Computed values

In5Ga2P5As2 (R3m), +1.5% biaxial strain in the (0001) plane | HSE06 hybrid DFT | calculated band gap 0.84 eV